Simulation summary

mBEEF predicts that BaAg2SiS3Se in #36 has a calculated VBM–CBM gap of 1.4 eV.
PBEsol+DMFT predicts that Sn2VS4Te2 in #8 has a calculated VBM–CBM gap of 0.0 eV.
PBEsol+SOC gives Sr2DyBiO6 in #225 (at p = 4 GPa) a calculated VBM–CBM gap of 0.0 eV.
DSH predicts that Mg3HgZn4Se8 in #156 (-1% isotropic strain within the (0001) plane) has a calculated VBM–CBM gap of 2.0 eV.
HSEsol predicts that NaCuIn2Se4 in #121 has a calculated VBM–CBM gap of 1.0 eV.
HSEsol gives NaLaTi2O6 in #123 (under uniaxial strain of -0.8% in the [110] direction) a calculated VBM–CBM gap of 3.4 eV.
HSE06 predicts that SmPt2Zn2 in #123 (+0.8% isotropic strain within the (110) plane) has a calculated VBM–CBM gap of 0.0 eV.
GLLB-SC gives C8H4Cl2N2 in #15 a calculated VBM–CBM gap of 3.7 eV.
r2SCAN+D3(BJ) gives rutile (TiO2) a calculated VBM–CBM gap of 2.2 eV. In the lab, TiO2 (P42/mnm) shows a band gap of 3.0 eV (rutile).
HSE06+D3 gives ReMoVSe5Te in #8 (+3.6% shear deformation between [010] and [100]) (remark: doubtful: the k-points may have missed a band edge, or a crossing of bands) a calculated VBM–CBM gap of 1.2 eV.
N12 gives MnHfF6 in #225 (parallel spin alignment) a calculated VBM–CBM gap of 2.3 eV.
HISS gives CoCu2Al4 in #12 (+3% isotropic strain within the (001) plane) a calculated VBM–CBM gap of 0.0 eV.
HSE06 gives CuSiP2 in #122 a calculated VBM–CBM gap of 0.0 eV.
r2SCAN predicts that Mg2Pb3S3Se2 in #44 has a calculated VBM–CBM gap of 0.9 eV.
revM06 predicts that Zr3TiO8 in #121 (+1.6% biaxial strain in (001), no Poisson relaxation) has a calculated VBM–CBM gap of 7.3 eV.
HSE06+D3 predicts that MoS2 in #187 (-1.5% isotropic strain within the (0001) plane) has a calculated VBM–CBM gap of 1.7 eV.